Calculated properties

When the reaction N-H* + Ru(EtCp)(dmpd) → N-Ru(dmpd)* + EtCpH (Ru(EtCp)(dmpd) = (2,4-dimethylpentadienyl)(ethylcyclopentadienyl)ruthenium) at a full inhibitor layer of acetylacetone (enol) (bound by Hacac + NH2* → C5H7O2* + NH3; 3.4 per nm²) on a-Si3N4 slab terminated by NH2 (4.3 nm⁻²) and NH (4.3 nm⁻²) (1.16 nm² cell) is calculated with HSE06-D3(BJ)//r²SCAN+rVV10 (remark: not checked against measurements; from a constrained structure, not a true saddle; its edge-sharing tetrahedra may be unusually reactive; one patch of a glass that a learned potential made; the slab has a lower form), the apparent activation energy relative to the separated reactants is 9.28 eV, the transition-state energy relative to the adsorbed state is 10.03 eV and the ΔE_TS = E_TS(with inhibitor) − E_TS(without inhibitor), best site on each surface is 8.09 eV.